First-principles data

At the DFT (r2SCAN) level, interstitial O near the interface of amorphous HfO2 on amorphous InGaZn4O7 (0.5 Å into the amorphous InGaZn4O7 from interface 1, bonded to 1 Ga + 1 Hf + 1 O at charge 0, bonded to 1 Ga + 1 Hf + 2 Zn at charge -2) (remark: one site in one model; shallow levels aren't counted) shows a stable charge with the Fermi level at the VBM of amorphous InGaZn4O7 of 0.00 e and a stable charge with the Fermi level at the CBM of amorphous InGaZn4O7 of -2 e.

According to TASK, O-deficient site (V_O) with added N close to the a-Al<sub>2</sub>O<sub>3</sub>/a-InGaZn<sub>4</sub>O<sub>7</sub> interface (d<sub>int</sub> = 6.4 Å (in a-InGaZn<sub>4</sub>O<sub>7</sub>, from interface #1)) (remark: one site in one model; shallow levels aren't counted; includes a wider rearrangement of the stack) has a stable charge with the Fermi level at the VBM of amorphous InGaZn4O7 of 3 e and a stable charge with the Fermi level at the CBM of amorphous InGaZn4O7 of -1 e.